DFT results

## HfSnS3Se [Cm, #8], freestanding sheet, N = 2 layers
DFT (PBE) results
remark: doubtful
E_vac − E_VBM: 6.50 eV